{"formula": "alpha-Al2O3", "sg": "R-3c", "case": "Cr on Al's site, charge -1, spin 2, about C1 symmetry", "xc": "HSE06", "total net spin on aluminum atoms [electrons]": 0.04, "total net spin on chromium atoms [electrons]": 3.64, "total net spin on oxygen atoms [electrons]": 0.33}
{"formula": "wurtzite AlN", "case": "Ti_Al, -1 charge state, spin-1, near-C_3v symmetry", "xc": "DD-PBE0 on HSE06 geometries", "total net spin on aluminum atoms [electrons]": 0.17, "total net spin on nitrogen atoms [electrons]": 0.24, "total net spin on titanium atoms [electrons]": 1.59}